DFT results

- Ti2HfCN2 (P-3m1), neutral Ti vacancy, 24-atom cell: DFT (PBEsol) mean radial shift ⟨Δr⟩ of the defect's first neighbours (negative if inward) 0.076 Å, greatest distance moved by any host atom 0.099 Å
- ordered W0.5Mo0.5SeTe (P3m1, trigonal), neutral missing Mo atom (v_Mo), 24 atoms per supercell: PBE+D3(BJ) mean radial shift ⟨Δr⟩ of the defect's first neighbours (negative if inward) -0.073 Å, greatest distance moved by any host atom 0.123 Å
- rhombohedral Ba2BiTaO6, neutral missing Ta atom (v_Ta), 40 atoms per supercell: DFT (PBE) mean radial shift ⟨Δr⟩ of the defect's first neighbours (negative if inward) 0.260 Å, greatest distance moved by any host atom 0.392 Å
- NiAl7 (P-1), neutral Al-on-Ni antisite, 32-atom cell: DFT (PBEsol) mean radial shift ⟨Δr⟩ of the defect's first neighbours (negative if inward) 0.074 Å, greatest distance moved by any host atom 0.136 Å